Calculations on CuCo3Se4S4 [C2/m] (+1.5% [010]/[100] shear strain) with r2SCAN yield a density of electronic states g(E) within roughly 0.4 eV on either side of the Fermi level of 0.478 states/eV per atom, an E(ε) − E(0) of 0.330 meV per atom and a shear component of the stress tensor of 0.413 GPa.
With r2SCAN+rVV10, we obtain for Hf2InYO7 [Imma] a theoretical energy gap of 1.78 eV.
With r2SCAN, we obtain for Co3CrS4 [P-43m] (ε_biax = -1% in the (001) plane) a crystallographic density D_x of 4.580 g cm⁻³, an average nearest-neighbor distance of 2.162 Å, a min. Co–1NN distance of 2.178 Å, a distance from Co to its farthest first-shell neighbor of 2.178 Å and a strain along the (001) plane normal of 0.622 %.
Calculations on C5H4N2O2 [P21/m] (at 1 gigapascals) with rVV10 yield a theoretical energy gap of 2.66 eV.
With HSE06, we obtain for InPS3 [Immm] a theoretical smallest direct gap of 2.830 eV and a median of the optical transition energies of 6.170 eV.
Calculations on montroydite (HgO) [Pnma] (+1.5% strain applied along the [100] axis) with PET-OMat-S+D3(BJ) (machine-learned potential) yield an E(ε) − E(0) of 0.998 meV per atom and a uniaxial stress (+ tensile, − compressive) of 1.249 GPa.
With HSE06, we obtain for ordered InSb0.5As0.5 [P-6m2] (at 2 gigapascals) a density of electronic states g(E) within roughly 0.4 eV on either side of the Fermi level of 0.332 states/eV per atom.
With PET-OMAD-S+D3(BJ) (machine-learned potential), we obtain for GaAlSe2 [P-6m2] (remark: without LO-TO splitting) a highest optical phonon frequency at Γ of 456 cm^-1.
With PBEsol, we obtain for Al5InPSb5 [P3m1] a frequency of the lowest Γ-point optical mode (negative values denote imaginary frequencies) of 26.00 cm^-1.
With HSE06, we obtain for Sn2AuCuCa [Cm] a theoretical energy gap of 0.00 eV.
Calculations on C10H7P3 [P-1] with HSE06+D3 yield an atomic volume of 13.0 A^3/atom.
Calculations on AgYSrSe3 [Cmcm] (ε_biax = +0.5% in the (100) plane) with r2SCAN yield a theoretical energy gap of 1.77 eV.
Calculations on GaAl5As4Sb2 [P3m1] with MACE-MPA-0 (machine-learned potential) yield a frequency of the lowest Γ-point optical mode (negative values denote imaginary frequencies) of 36.43 cm^-1.
Calculations on Ag3Hf [P4/nmm] with HSE06 yield a theoretical energy gap of 0.00 eV.
Calculations on IrGe [P63/mmc] with optB88-vdW yield a density of electronic states g(E) within roughly 0.2 eV on either side of the Fermi level of 0.376 states/eV per atom, a mean Fermi speed of 7.863 10⁵ m/s and a total energy with respect to the Pnma structure of 36.10 meV per atom.
With HSE06, we obtain for Pt8Ni [I4/mmm] (remark: doubtful) an atomic volume of 14.9 A^3/atom.
With PBEsol, we obtain for GaBP2 [R3m] (using the GaBAs2 cell parameters) an elastic constant C33 of 175.1 GPa, an elastic constant C44 of 59.73 GPa, an isotropic Poisson ratio (VRH) of 0.106, a longitudinal acoustic velocity (polycrystalline average) of 6.541 km s⁻¹, a S-wave velocity of the polycrystalline material of 4.343 km s⁻¹ and an elastic-constant Debye temperature T_D of 540.0 K.
With rSCAN, we obtain for SnRaLiNaSe4 [I-4] an atomic volume of 29.5 A^3/atom.
With HSE06+D3(BJ), we obtain for C6H6N2OS2 [P21] (remark: doubtful: it includes the strain energy of another functional's geometry) a formation energy per atom of -0.08 eV/atom.
With r2SCAN, we obtain for Np2Rh2Zn [P4/mbm] a net spin moment of 1.41 μ_B/atom.
With HLE16, we obtain for ordered Sc0.25Al0.5Ga0.25N [Cmmm] a reciprocal of the direction-averaged inverse hole effective mass of 0.657 m₀.
With MACE-MPA-0 (machine-learned potential), we obtain for NbTiZr2Si4 [Pm] (remark: without LO-TO splitting) a highest optical phonon frequency at Γ of 388 cm^-1.
Calculations on UCs2O2Cl4 [C2/m] with MGGAC (remark: doubtful) yield a reciprocal of the direction-averaged inverse hole effective mass of 6.019 m₀.
With PBEsol, we obtain for ordered Mg2Sc3Hf0.5Zr0.5 [I4/mmm] (ε_biax = -2% in the (001) plane) an atomic volume of 22.4 A^3/atom.
Calculations on HfS3 [P21/m] with rev-vdW-DF2 yield an atomic volume of 20.4 A^3/atom.
Calculations on ZnCaSiGeN4 [I-4] (ε_biax = +1% in the (001) plane) with HSE06 yield an atomic volume of 11.9 A^3/atom.
With PET-OMat-S (machine-learned potential), we obtain for GdRbTe2 [R-3m] (remark: without LO-TO splitting) a highest optical phonon frequency at Γ of 135 cm^-1.
Calculations on SnMgKRbTe4 [P422] with revTPSS (remark: doubtful: it includes the strain energy of another functional's geometry) yield a ΔE vs. I222 order of 10.21 meV per atom.
Calculations on O [C2/m] (at 3 gigapascals) with PBEsol+D3(BJ) (remark: doubtful) yield a reciprocal of the direction-averaged inverse hole effective mass of 1.331 m₀.
With EAM (force field), we obtain for Al2CoFe [P4/mmm] (remark: without LO-TO splitting) a highest optical phonon frequency at Γ of 290 cm^-1.
With HISS, we obtain for CoZnC4N4Se4 [I-4] a reciprocal of the direction-averaged inverse hole effective mass of 2.618 m₀ and a maximum atom-resolved spin moment of 2.535 μB.
Calculations on Ag2TeCl6 [R-3] (R-3 order with 67% unlike pairs) with rev-vdW-DF2 yield an atomic volume of 25.4 A^3/atom.